DFT results

According to LDA, Ga on the Si site (Ga$_{\mathrm{Si}}$) (site 2 of 2) in alpha-silicon nitride (1 in every 12 substituted) has a ΔE$_{sub}$ of 3.72 eV.
According to PBE, Si on the Al site (Si$_{\mathrm{Al}}$) in monoclinic InAlMg$_2$ (P2/m, monoclinic) (1 in every 8 substituted) (remark: doubtful: it includes the strain energy of another functional's geometry) has a ΔE$_{sub}$ of 0.53 eV.
According to r2SCAN, monoclinic Hf$_3$SnO$_8$ (P2, monoclinic) has a volume of 12.1 Å^3/atom.
According to PBEsol, the (11-20) surface of In5P3As2 (R3m) (8.4 Å film) has a surface energy σ of 0.59 J/m².
At the PBEsol level, the half-Heusler PdScSb (110) surface (thickness t = 8.9 Å) shows a conduction band minimum below the vacuum level of 3.80 eV.
According to LDA, a (100) surface slab of gallium antimonide (about 11 Å thick, with phosphorus in place of the outermost antimony) has an average DOS within approximately ±0.2 eV of the Fermi level of 0.474 states/eV per atom.
According to PBEsol, trigonal Si$_4$Ge$_3$Sn (P3m1, trigonal) has an a-axis length of 3.971 Å, a c-axis length of 13.17 Å, a density ρ of 4.145 g/cm3, a ⟨d$_{NN}$⟩ of 2.412 Å and a mean Ge–neighbor distance (4 nearest neighbors) of 2.466 Å.
According to PBEsol, the hexagonal Ni$_3$Co (0001) surface (P6$_3$/mmc, hexagonal) (thickness t = 6.0 Å) has a surface energy σ of 2.27 J/m².